First-principles data

Co6VGe6 (P6/mmm) was studied in PBEsol, where its DOS within ~0.4 eV of E_F equals 0.849 states/eV per atom, its spin polarisation of the electronic states near the Fermi level equals 4.43 % and its largest local spin magnetic moment μ_spin equals 0.789 Bohr magnetons. the PtCo2(110) surface (I4/mmm) (thickness t = 5.6 Å) was studied in BEEF-vdW (remark: doubtful: it includes the strain energy of another functional's geometry), where its surface energy σ equals 2.16 J/m2.